First-principles data

Crystal	Space group	Case	Functional	Remark	Result
amorphous Ga-Zn oxide (Ga:Zn = 2:1)	-	Ga atom (bonded to 4 O; 3.74 Å from the defect) at an O vacancy with one H 2.3 Å away (charge -1; as H on metal; the missing O was bonded to 2 Ga and 1 Zn; the metals nearest to the vacant site are Zn at 1.2 Å, Ga at 1.7 Å, Ga at 2.5 Å, Ga at 3.0 Å and Ga at 3.1 Å)	LAK on r2SCAN geometries	such values missed their lab check; a learned potential made the glass; metals trap two of the electrons	⁷¹Ga quadrupolar coupling constant C_Q -6.7 MHz
amorphous In-Zn-O (In:Zn = 1:2) containing one interstitial N2 molecule	-	mean over sites beside voids	HSE06 hybrid DFT	a learned potential made the glass; not checked against measurements; a lower hop is often missed; one hop doesn't show how mobile it is	lowest single-hop diffusion barrier for N2 (q = 0) 1.69 eV
InGaZnO4	P2/m, no. 10	manganese on the gallium site, Ga and Zn ordered in rows, charge -1, spin 5/2, about Cs symmetry, nucleus: O with 2 Zn at 1.93 Å, 1 Ga at 2.01 Å and 1 Mn at 2.06 Å, 2.06 Å from the atom with the most spin	r2SCAN on HSE06 geometries	in a test radical the isotropic part was over 25% off the all-electron value	isotropic ¹⁷O hyperfine constant A_iso -9.99 MHz; uniaxial hyperfine constant b of the oxygen-17 nucleus (A∥ = a + 2b) -1.01 MHz
amorphous In-Ga-O with In:Ga = 3:1	-	O atom (bonded to 2 In and 2 Ga at 1.96 to 2.20 Å), defect-free, quenched sample 8	HSE06 on r2SCAN geometries	such values missed their lab check; a learned potential made the glass	C_Q(¹⁷O) 2.72 MHz
PdSi	Pnma, no. 62	freestanding 0.52-nm-thick (010)-oriented thin film, 3 atomic layers, 300 K, current along [001]	PBEsol + non-self-consistent spin-orbit coupling on rescaled r2SCAN geometries	not checked against measurements	ballistic Landauer conductance per unit width at μ − EF = -0.2 eV 2.64 G₀/nm; ballistic Landauer conductance per unit width at μ − EF = -0.1 eV 2.97 G₀/nm; ballistic Landauer conductance per unit width at μ − EF = +0.1 eV 3.73 G₀/nm; ballistic Landauer conductance per unit width at μ − EF = +0.2 eV 3.58 G₀/nm
acid-promoted Al-O bond hydrolysis of Al(OH)2(H2O)-OSi(OH)3 by H3O⁺ in aqueous solution (cluster model of Al silicate)	-	3 further explicit waters, etchant at 1 mol/L, hydrolysis	ωB97M-V/SMD//B3LYP-D4	this method missed its lab check; the change with temperature is unreliable; the metal has fewer neighbors than in many solids, so may react far more easily than its film; the metal may hold too few waters; ωB97M-V's barriers on metals are below measured ones; forms with a further bridge, which can be much lower, were left out	largest free energy barrier at 80 °C measured from the reactants or any preceding minimum 47.9 kJ/mol; log10 of the per-bond transition state theory rate in s⁻¹ at 80 °C in 1 M etchant 5.8
NiAl(110)/wz-ZnO(0001)/NiAl(110) stack in short circuit	-	8 cation planes thick, CsCl-type NiAl strained to fit the film, abrupt single-domain model	r2SCAN+rVV10	the same calculation in HSE06 missed its lab check; carriers spilled into the film in r2SCAN+rVV10, so barriers and fields reflect a pinned band edge, not the interface	electron barrier height for polarization directed away from the interface -1.05 eV; Φn (P pointing toward the interface) 0.05 eV; hole Schottky barrier height with polarization pointing away from the interface 2.24 eV; hole injection barrier at the electrode to which the polarization points 1.13 eV
polar orthorhombic (Pca21) Hf0.5Zr0.5O2 with Sc on 9.38% of the cation sites and V on 9.38% of the cation sites	-	stress-free, one quasi-random Hf13Zr13Sc3V3O64 cell, single domain, axis 1 the long one and 3 along the polarization as counted from fluorite	r2SCAN meta-GGA	not checked against measurements	elastic tensor component C11 281 GPa; elastic tensor component C22 345 GPa; elastic tensor component C33 354 GPa; elastic tensor component C23 118 GPa; elastic tensor component C13 72 GPa; elastic tensor component C12 101 GPa
pristine Ru(0001) slab	-	band of the Ru-C stretch of C bonded to Ni, O and Ru (mixed with the motion of the slab's own bonds; skeletal bend at Ni bonded to three C and three Ru; 2 modes per cell) at the reacting site after the step Ni(CO)4 → Ni(CO)3* + CO*, 1.0 nm² cell	r2SCAN+rVV10	not checked against measurements; the product may have lower forms	out-of-plane IR intensity per cell 1.2 km/mol
hydroxylated (0001) surface of α-quartz SiO2 with 9.7 geminal silanol groups nm⁻²	-	etch step (*O)2SiF2 + HF(g) + NH3(g) → (*O)SiF3 + *OH + NH3(g) (HF breaking the Si-O back bond, with NH3 as the proton's relay), 1.44 nm² cell	r2SCAN+rVV10	this method missed its lab check on barriers; a barrierless path may exist; a better way to the gas may need less; a higher saddle may lie on the way; the saddle covers only a later part of the step	highest overall barrier between any state and a later state, with the desorption step counted 1.47 eV
B_1 on Mo(100)	-	-	GGA-PBEsol	the same calculation in r2SCAN+rVV10 missed its lab check on barriers	adatom migration barrier for hopping in the most favorable direction 1.777 eV
ordered Hf0.5Zr0.5O2	Pc, no. 7	lanthanum on the zirconium site, net spin 3 μB at charge +2 and 2 μB at charge +1	HISS	the same atoms are lower as another defect; the spin is unsure; such values missed their lab check	emission linewidth at 0 K for electron capture by the +2 charge state 0.56 eV